We ran DFT (r2SCAN) on Lu substituting for Sc (5-fold site) in Sc5Te3 (P-31m) (1 in 30) and found that its density of states within about 0.4 eV of the Fermi level is 0.801 states/eV per atom.

When a neutral missing I atom in hafnium titanium iodide HfTiI$_{6}$ (P$\bar{3}$1m) (relative to the pure elements, supercell of 24 atoms) is calculated with DFT-LDA (remark: doubtful: it includes the strain energy of another functional's geometry), the formation energy is 3.44 eV.

When intermetallic Ca$_{2}$Ir$_{2}$In (P4/mbm) is calculated with DFT (PBEsol), the bulk modulus is 91 GPa.

When CrRh5 (Cmmm) is calculated with DFT (PBEsol), the formation energy is -0.09 eV per atom.

When a neutral Mg vacancy (8-fold site) in Sr4Mg3Al (P4/mmm) (32-atom cell, from the pure elements) is calculated with r2SCAN+SOC (remark: doubtful: it includes the strain energy of another functional's geometry), the formation energy is 0.55 eV.

When the niobium iridium silicide Nb$_{2}$IrSi$_{2}$ (P4/mbm) is calculated with PET-OMat-S (machine-learned potential), the volume is 15.5 Å³ per atom.

When a F-for-N substitution (4-fold site) in strontium hafnium nitride SrHf$_{2}$N$_{3}$ (C2/m) (1/15 substitution) is calculated with DFT (r2SCAN), the density of states within about 0.4 eV of the Fermi level is 0.249 states/eV per atom.

We ran r2SCAN+rVV10 on W substituting for Cr in BaCrO4 (Pnma) (1 in 8) (remark: doubtful: it includes the strain energy of another functional's geometry) and found that its substitution energy is -1.22 eV.

We ran HSE12s on a (10$\bar{1}$1)-oriented film of hafnium diboride (HfB$_{2}$) (film thickness ~15 Å) and found that its theoretical band gap is 0.00 eV.

We ran hybrid DFT (HSE06) on a Hg-for-Zn substitution in intermetallic Sc$_{6}$ZnIn (P4/mmm) (1/4 substitution) and found that its density of states within about 0.4 eV of the Fermi level is 1.109 states/eV per atom.

We ran DFT (PBEsol) on intermetallic RhPd$_{2}$Cu$_{5}$ (I4/mmm) and found that its elastic constant C33 is 200.2 GPa, its elastic constant C44 is 104.6 GPa, its Poisson's ratio (Hill average) is 0.383, its longitudinal speed of sound in a polycrystal is 4.915 km/s, its transverse speed of sound in a polycrystal is 2.138 km/s and its elastic Debye temperature is 309.5 K.

We ran DFT (r2SCAN) on a neutral Au vacancy in V3Au2 (I4/mmm) (25-atom cell, Au-rich) and found that its formation energy is 1.49 eV.